First-principles data

ZrFe6Ge6 (P6/mmm) / DFT-r2SCAN / bulk modulus B: 144 GPa
Ge3 Se1 Te2 (P-3m1) / r2SCAN+rVV10 / bulk modulus B: 59 GPa
rock-salt SrS (Fm-3m) / DFT-r2SCAN / bulk modulus B: 52 GPa; vs experiment: bulk modulus = 58 GPa
VMnP (Pnma) / DFT-r2SCAN / bulk modulus B: 180 GPa